Relaxed structures from a DFT study of SiH2Cl2 adsorbed on Si-terminated tetragonal WSi2(112) precovered with 6.4 Br per nm²

They can include metastable forms and reference structures, such as a clean host or a free molecule. Learned potentials proposed many of the starting structures, and made any amorphous part.

A slab (Br8Cl2H2Si61W24), relaxed in rev-vdW-DF2 with the first 48 atoms held:
97
Lattice="12.8777 0 0 -3.2607 9.6582 0 0 0 27.5" pbc="T T F"
Si 3.079 3.092 6
Si 9.518 3.092 6
Si -0.154 6.311 6
Si 6.285 6.311 6
Si 3.051 9.531 6
Si 9.49 9.531 6
Si 5.51 2.3 6.67
Si 11.949 2.3 6.67
Si 2.276 5.519 6.67
Si 8.715 5.519 6.67
Si -0.957 8.739 6.67
Si 5.482 8.739 6.67
W 1.479 1.485 7.322
W 7.918 1.485 7.322
W 4.685 4.705 7.322
W 11.124 4.705 7.322
W 1.451 7.924 7.322
W 7.89 7.924 7.322
Si 3.887 0.671 7.973
Si 10.326 0.671 7.973
Si 0.654 3.89 7.973
Si 7.093 3.89 7.973
Si 3.86 7.109 7.973
Si 10.299 7.109 7.973
Si 3.085 3.098 8.643
Si 9.524 3.098 8.643
Si -0.148 6.317 8.643
Si 6.29 6.317 8.643
Si 3.057 9.537 8.643
Si 9.496 9.537 8.643
W 5.493 2.283 9.294
W 11.932 2.283 9.294
W 2.26 5.503 9.294
W 8.699 5.503 9.294
W -0.973 8.722 9.294
W 5.465 8.722 9.294
Si 1.462 1.468 9.946
Si 7.901 1.468 9.946
Si 4.668 4.688 9.946
Si 11.107 4.688 9.946
Si 1.435 7.907 9.946
Si 7.874 7.907 9.946
Si 3.893 0.676 10.616
Si 10.332 0.676 10.616
Si 0.66 3.896 10.616
Si 7.099 3.896 10.616
Si 3.866 7.115 10.616
Si 10.304 7.115 10.616
W 9.516 3.084 11.241
W 9.481 9.528 11.241
W 3.078 3.1 11.257
W -0.151 6.313 11.254
W 6.291 6.318 11.257
W 3.059 9.536 11.258
Si 5.515 2.301 11.869
Si 2.264 5.512 11.881
Si 8.73 5.517 11.867
Si 5.487 8.742 11.891
Si -0.965 8.764 11.867
Si 11.938 2.284 12.033
Si 1.44 1.466 12.821
Si 7.89 1.472 12.802
Si 4.663 4.685 12.768
Si 11.109 4.668 12.793
Si 1.428 7.904 12.775
Si 7.877 7.896 12.802
W 3.919 0.691 13.135
W 7.107 3.914 13.136
W 3.877 7.128 13.132
W 10.32 7.135 13.134
W 10.326 0.671 13.221
W 0.715 3.952 13.2
Si 3.074 3.047 13.848
Si -0.194 6.295 13.842
Si 9.479 3.099 13.857
Si 6.242 6.269 13.856
Si 3.006 9.501 13.862
Si 9.509 9.487 13.864
Si 5.524 2.388 14.482
Si 2.381 5.577 14.49
Si 8.751 5.577 14.465
Si -0.802 8.708 14.479
Si 5.463 8.763 14.511
Si 11.007 1.349 15.513
Br -0.139 3.117 15.618
Br 5.505 2.38 16.741
Br 2.378 5.535 16.747
Br 8.706 5.785 16.701
Br 5.174 8.463 16.737
Br -0.626 8.635 16.727
Br 9.528 2.354 16.938
Br 8.777 9.579 16.965
Cl 5.789 5.573 19.254
H 6.114 8.402 19.772
Cl 8.669 7.098 20.118
Si 6.621 7.121 20.32
H 6.297 6.931 21.752

A slab (Br8Cl2H2Si61W24), relaxed in rev-vdW-DF2 with the first 48 atoms held:
97
Lattice="12.8777 0 0 -3.2607 9.6582 0 0 0 27.5" pbc="T T F"
Si 3.079 3.092 6
Si 9.518 3.092 6
Si -0.154 6.311 6
Si 6.285 6.311 6
Si 3.051 9.531 6
Si 9.49 9.531 6
Si 5.51 2.3 6.67
Si 11.949 2.3 6.67
Si 2.276 5.519 6.67
Si 8.715 5.519 6.67
Si -0.957 8.739 6.67
Si 5.482 8.739 6.67
W 1.479 1.485 7.322
W 7.918 1.485 7.322
W 4.685 4.705 7.322
W 11.124 4.705 7.322
W 1.451 7.924 7.322
W 7.89 7.924 7.322
Si 3.887 0.671 7.973
Si 10.326 0.671 7.973
Si 0.654 3.89 7.973
Si 7.093 3.89 7.973
Si 3.86 7.109 7.973
Si 10.299 7.109 7.973
Si 3.085 3.098 8.643
Si 9.524 3.098 8.643
Si -0.148 6.317 8.643
Si 6.29 6.317 8.643
Si 3.057 9.537 8.643
Si 9.496 9.537 8.643
W 5.493 2.283 9.294
W 11.932 2.283 9.294
W 2.26 5.503 9.294
W 8.699 5.503 9.294
W -0.973 8.722 9.294
W 5.465 8.722 9.294
Si 1.462 1.468 9.946
Si 7.901 1.468 9.946
Si 4.668 4.688 9.946
Si 11.107 4.688 9.946
Si 1.435 7.907 9.946
Si 7.874 7.907 9.946
Si 3.893 0.676 10.616
Si 10.332 0.676 10.616
Si 0.66 3.896 10.616
Si 7.099 3.896 10.616
Si 3.866 7.115 10.616
Si 10.304 7.115 10.616
W 3.065 3.091 11.269
W 9.524 3.077 11.282
W -0.152 6.299 11.274
W 6.3 6.321 11.262
W 3.066 9.534 11.252
W 9.479 9.54 11.258
Si 5.529 2.291 11.866
Si 11.875 2.345 11.9
Si 2.262 5.504 11.879
Si 8.734 5.521 11.892
Si -0.993 8.736 11.907
Si 5.479 8.736 11.882
Si 1.615 1.419 12.611
Si 7.901 7.945 12.627
Si 7.899 1.446 12.759
Si 4.666 4.677 12.773
Si 11.126 4.692 12.833
Si 1.444 7.89 12.765
W 3.959 0.683 13.137
W 7.089 3.91 13.115
W 3.876 7.109 13.117
W 0.713 3.945 13.239
W 10.308 7.147 13.194
W 10.339 0.607 13.272
Si 6.28 6.261 13.849
Si 3.129 3.033 13.871
Si 9.388 3.291 13.867
Si -0.156 6.276 13.87
Si 3.052 9.473 13.858
Si -0.224 1.565 14.023
Si 5.613 2.322 14.484
Si 2.55 5.467 14.487
Si 8.665 5.635 14.534
Si -0.602 8.605 14.505
Si 5.504 8.582 14.503
Si 9.152 8.955 14.569
Br 9.801 1.854 15.665
Br 0.177 3.113 15.793
Br 5.613 2.286 16.741
Br 2.555 5.493 16.74
Br 5.213 8.481 16.748
Br 8.52 5.28 16.775
Br -0.348 8.685 16.75
Br 8.874 8.954 16.818
H -0.98 5.614 17.166
Si -1.28 5.524 18.615
Cl 11.132 3.558 19.04
H 10.486 6.393 19.06
Cl 0.401 6.05 19.681

A slab (Br8Cl2H2Si61W24), relaxed in rev-vdW-DF2 with the first 48 atoms held:
97
Lattice="12.8777 0 0 -3.2607 9.6582 0 0 0 27.5" pbc="T T F"
Si 3.079 3.092 6
Si 9.518 3.092 6
Si -0.154 6.311 6
Si 6.285 6.311 6
Si 3.051 9.531 6
Si 9.49 9.531 6
Si 5.51 2.3 6.67
Si 11.949 2.3 6.67
Si 2.276 5.519 6.67
Si 8.715 5.519 6.67
Si -0.957 8.739 6.67
Si 5.482 8.739 6.67
W 1.479 1.485 7.322
W 7.918 1.485 7.322
W 4.685 4.705 7.322
W 11.124 4.705 7.322
W 1.451 7.924 7.322
W 7.89 7.924 7.322
Si 3.887 0.671 7.973
Si 10.326 0.671 7.973
Si 0.654 3.89 7.973
Si 7.093 3.89 7.973
Si 3.86 7.109 7.973
Si 10.299 7.109 7.973
Si 3.085 3.098 8.643
Si 9.524 3.098 8.643
Si -0.148 6.317 8.643
Si 6.29 6.317 8.643
Si 3.057 9.537 8.643
Si 9.496 9.537 8.643
W 5.493 2.283 9.294
W 11.932 2.283 9.294
W 2.26 5.503 9.294
W 8.699 5.503 9.294
W -0.973 8.722 9.294
W 5.465 8.722 9.294
Si 1.462 1.468 9.946
Si 7.901 1.468 9.946
Si 4.668 4.688 9.946
Si 11.107 4.688 9.946
Si 1.435 7.907 9.946
Si 7.874 7.907 9.946
Si 3.893 0.676 10.616
Si 10.332 0.676 10.616
Si 0.66 3.896 10.616
Si 7.099 3.896 10.616
Si 3.866 7.115 10.616
Si 10.304 7.115 10.616
W 3.084 3.077 11.274
W 9.504 3.091 11.272
W -0.138 6.32 11.27
W 6.288 6.3 11.266
W 3.039 9.542 11.258
W 9.504 9.534 11.251
Si 5.437 2.343 11.899
Si 11.968 2.293 11.869
Si 2.293 5.52 11.889
Si 8.702 5.502 11.878
Si -0.961 8.734 11.883
Si 5.448 8.739 11.905
Si 8.051 1.421 12.617
Si 1.464 7.944 12.629
Si 1.456 1.44 12.758
Si 4.68 4.69 12.83
Si 11.108 4.68 12.785
Si 7.881 7.889 12.76
W 10.396 0.682 13.14
W 0.657 3.908 13.126
W 10.311 7.109 13.117
W 7.148 3.948 13.237
W 3.874 7.15 13.181
W 3.898 0.609 13.272
Si 9.567 3.037 13.877
Si 2.96 3.254 13.855
Si -0.146 6.258 13.867
Si 6.279 6.279 13.854
Si 9.488 9.468 13.855
Si 6.208 1.568 14.031
Si 12.065 2.302 14.484
Si 8.956 5.489 14.486
Si 2.314 5.588 14.527
Si -0.935 8.571 14.502
Si 5.836 8.601 14.511
Si 2.71 8.95 14.565
Br 3.349 1.833 15.67
Br 6.58 3.141 15.794
Br 12.05 2.179 16.748
Br 8.932 5.53 16.74
Br -1.276 8.525 16.741
Br 2.484 5.269 16.771
Br 6.039 8.55 16.756
Br 2.384 8.924 16.803
H -0.724 5.441 17.522
Si -0.422 5.178 18.947
H 0.565 4.097 19.171
Cl 0.311 6.907 19.793
Cl 10.704 4.647 19.894

A slab (Br8Cl2H2Si61W24), relaxed in rev-vdW-DF2 with the first 48 atoms held:
97
Lattice="12.8777 0 0 -3.2607 9.6582 0 0 0 27.5" pbc="T T F"
Si 3.079 3.092 6
Si 9.518 3.092 6
Si -0.154 6.311 6
Si 6.285 6.311 6
Si 3.051 9.531 6
Si 9.49 9.531 6
Si 5.51 2.3 6.67
Si 11.949 2.3 6.67
Si 2.276 5.519 6.67
Si 8.715 5.519 6.67
Si -0.957 8.739 6.67
Si 5.482 8.739 6.67
W 1.479 1.485 7.322
W 7.918 1.485 7.322
W 4.685 4.705 7.322
W 11.124 4.705 7.322
W 1.451 7.924 7.322
W 7.89 7.924 7.322
Si 3.887 0.671 7.973
Si 10.326 0.671 7.973
Si 0.654 3.89 7.973
Si 7.093 3.89 7.973
Si 3.86 7.109 7.973
Si 10.299 7.109 7.973
Si 3.085 3.098 8.643
Si 9.524 3.098 8.643
Si -0.148 6.317 8.643
Si 6.29 6.317 8.643
Si 3.057 9.537 8.643
Si 9.496 9.537 8.643
W 5.493 2.283 9.294
W 11.932 2.283 9.294
W 2.26 5.503 9.294
W 8.699 5.503 9.294
W -0.973 8.722 9.294
W 5.465 8.722 9.294
Si 1.462 1.468 9.946
Si 7.901 1.468 9.946
Si 4.668 4.688 9.946
Si 11.107 4.688 9.946
Si 1.435 7.907 9.946
Si 7.874 7.907 9.946
Si 3.893 0.676 10.616
Si 10.332 0.676 10.616
Si 0.66 3.896 10.616
Si 7.099 3.896 10.616
Si 3.866 7.115 10.616
Si 10.304 7.115 10.616
W 3.092 3.094 11.253
W 9.506 3.102 11.259
W -0.168 6.309 11.273
W 6.29 6.297 11.277
W 3.067 9.54 11.264
W 9.494 9.519 11.263
Si 5.506 2.296 11.884
Si 11.915 2.298 11.907
Si 2.295 5.511 11.868
Si 8.642 5.563 11.897
Si -0.969 8.724 11.878
Si 5.5 8.741 11.891
Si 7.932 1.505 12.631
Si 11.256 4.639 12.619
Si 1.472 1.45 12.762
Si 4.664 4.661 12.758
Si 1.434 7.894 12.783
Si 7.885 7.91 12.821
W 3.903 0.669 13.118
W 0.725 3.901 13.146
W 3.862 7.128 13.117
W 10.341 0.71 13.186
W 10.353 7.17 13.232
W 7.105 3.827 13.275
Si 9.486 9.494 13.846
Si 3.084 3.027 13.86
Si -0.106 6.25 13.88
Si 6.163 6.485 13.865
Si 3.059 9.471 13.853
Si 9.408 4.803 14.029
Si -0.555 2.147 14.512
Si 5.556 2.114 14.503
Si 2.411 5.514 14.481
Si -0.686 8.682 14.488
Si 5.491 8.822 14.539
Si 9.194 2.527 14.564
Br 6.532 5.044 15.674
Br 9.726 6.41 15.771
Br 5.27 2.002 16.749
Br 2.461 5.491 16.742
Br -0.679 8.698 16.746
Br -0.304 1.984 16.759
Br 8.933 2.55 16.815
Br 5.49 8.514 16.783
H -0.728 5.252 17.434
Si -0.934 5.176 18.898
Cl 9.966 5.613 19.292
H -0.63 3.848 19.478
Cl 0.271 6.571 19.811

A slab (Br8Si60W24), relaxed in rev-vdW-DF2 with the first 48 atoms held:
92
Lattice="12.8777 0 0 -3.2607 9.6582 0 0 0 27.5" pbc="T T F"
Si 3.079 3.092 6
Si 9.518 3.092 6
Si -0.154 6.311 6
Si 6.285 6.311 6
Si 3.051 9.531 6
Si 9.49 9.531 6
Si 5.51 2.3 6.67
Si 11.949 2.3 6.67
Si 2.276 5.519 6.67
Si 8.715 5.519 6.67
Si -0.957 8.739 6.67
Si 5.482 8.739 6.67
W 1.479 1.485 7.322
W 7.918 1.485 7.322
W 4.685 4.705 7.322
W 11.124 4.705 7.322
W 1.451 7.924 7.322
W 7.89 7.924 7.322
Si 3.887 0.671 7.973
Si 10.326 0.671 7.973
Si 0.654 3.89 7.973
Si 7.093 3.89 7.973
Si 3.86 7.109 7.973
Si 10.299 7.109 7.973
Si 3.085 3.098 8.643
Si 9.524 3.098 8.643
Si -0.148 6.317 8.643
Si 6.29 6.317 8.643
Si 3.057 9.537 8.643
Si 9.496 9.537 8.643
W 5.493 2.283 9.294
W 11.932 2.283 9.294
W 2.26 5.503 9.294
W 8.699 5.503 9.294
W -0.973 8.722 9.294
W 5.465 8.722 9.294
Si 1.462 1.468 9.946
Si 7.901 1.468 9.946
Si 4.668 4.688 9.946
Si 11.107 4.688 9.946
Si 1.435 7.907 9.946
Si 7.874 7.907 9.946
Si 3.893 0.676 10.616
Si 10.332 0.676 10.616
Si 0.66 3.896 10.616
Si 7.099 3.896 10.616
Si 3.866 7.115 10.616
Si 10.304 7.115 10.616
W 3.064 3.091 11.271
W 9.524 3.077 11.278
W -0.151 6.299 11.267
W 6.3 6.321 11.265
W 3.065 9.533 11.252
W 9.479 9.541 11.258
Si 5.529 2.291 11.867
Si 11.875 2.344 11.899
Si 2.262 5.504 11.878
Si 8.733 5.521 11.891
Si -0.991 8.737 11.907
Si 5.478 8.735 11.883
Si 1.613 1.419 12.617
Si 7.902 7.944 12.629
Si 7.897 1.443 12.758
Si 4.668 4.677 12.778
Si 11.121 4.691 12.828
Si 1.444 7.89 12.762
W 3.959 0.683 13.142
W 7.093 3.909 13.118
W 3.875 7.109 13.118
W 0.71 3.949 13.238
W 10.311 7.148 13.187
W 10.339 0.608 13.272
Si 3.127 3.033 13.874
Si 9.392 3.273 13.862
Si -0.159 6.278 13.855
Si 6.29 6.256 13.855
Si 3.054 9.47 13.859
Si -0.232 1.577 14.03
Si 5.619 2.317 14.484
Si 2.546 5.468 14.487
Si 8.71 5.612 14.539
Si -0.593 8.597 14.512
Si 5.517 8.565 14.502
Si 9.156 8.961 14.562
Br 9.78 1.837 15.667
Br 0.138 3.148 15.796
Br 5.622 2.282 16.743
Br 2.549 5.496 16.745
Br 5.217 8.465 16.747
Br 8.711 5.286 16.782
Br -0.365 8.536 16.757
Br 8.87 8.963 16.809
